Co2NiB (space group Pnma), (010) surface / r2SCAN / specific surface energy: 2.77 J/m^2
Sn2As (space group P-3m1), (01-12) surface / r2SCAN+rVV10 / specific surface energy: 0.57 J/m^2
GeSe (space group Cmcm) / r2SCAN+D4 / net magnetization: 0.00 μB per atom
PaTa<sub>2</sub>B<sub>3</sub>O<sub>12</sub> (space group Fddd), (111) face / r2SCAN / specific surface energy: 0.77 J/m^2
Y<sub>2</sub>ScCS<sub>2</sub> (space group P6<sub>3</sub>/mmc) / r2SCAN, from the Fermi surface / average plasma frequency: 2.41 eV
KAu<sub>2</sub>Zn<sub>2</sub> intermetallic (space group I4/mmm) / r2SCAN / cell volume per atom: 21.9 A^3/atom
HgAsP (space group I212121) / r2SCAN+rVV10 / E<sub>form</sub>: 0.05 eV/atom
LiHf<sub>2</sub>Co<sub>2</sub>CuSn<sub>2</sub> (space group R3m) / r2SCAN / net magnetization: 0.00 μB per atom
NaLiMgAlBTe<sub>5</sub> (space group C222<sub>1</sub>) / B3LYP / net magnetization: 0.00 μB per atom
rubidium oxide Rb<sub>3</sub>O (space group P6<sub>3</sub>/mcm), spin-orbit: if heavy / r2SCAN / phonon contribution to the resistivity at room temperature along the best-conducting axis: 21.85 micro-ohm cm / resistivity anisotropy ρ<sub>max</sub>/ρ<sub>min</sub>: 2.43 / electrical resistivity due to phonon scattering at 77 K in the Ziman approximation, using r2SCAN with any correction for spin-orbit interaction: 6.67 micro-ohm cm / temperature coefficient of the phonon-limited resistivity at room temperature (r2SCAN, with any spin-orbit correction): 0.358 % per K / Drude momentum relaxation time of electrons at room temperature in r2SCAN, with any spin-orbit coupling correction included: 35.8 fs / Drude plasma energy at the r2SCAN level, with any correction for the spin-orbit interaction: 1.95 eV
Ba<sub>4</sub>Pb<sub>3</sub>Ti<sub>4</sub>Nb<sub>4</sub>O<sub>24</sub> (space group P-3m1) / Meep, on r2SCAN / wire-grid polarizer extinction ratio at 248 nm: 35.1 dB / wire-grid transmittance T at λ = 248 nm: 43 %
neodymium nickel tantalum oxide Nd<sub>3</sub>Ni<sub>2</sub>TaO<sub>9</sub> (space group P2<sub>1</sub>/c) / r2SCAN+U / E<sub>hull</sub> (compound itself excluded from the hull): 6 meV per atom
Pd<sub>2</sub>P<sub>2</sub>O<sub>7</sub> (space group C2/c) / r2SCAN / calculated density: 4.61 g/cm³ / E<sub>hull</sub> (compound itself excluded from the hull): -2 meV per atom / atomisation energy per atom: 4.81 eV/atom
CuGaSi<sub>2</sub>As<sub>4</sub> (space group I-4) / DD-r2SCANH with spin-orbit coupling / DD-r2SCANH minimum direct gap minus fundamental gap: 0.22 eV
MgZnAsI (space group R-3m), temperature: 900, bands: hse06, carriers: electrons, doping: 19 / r2SCAN's bands fitted to HSE06's (with spin-orbit coupling) / band-gap energy of the bands employed, from HSE06 with spin-orbit coupling (SOC): 1.46 eV
In2SbTe (space group R-3m) / r2SCAN+rVV10 / bulk modulus K: 55 GPa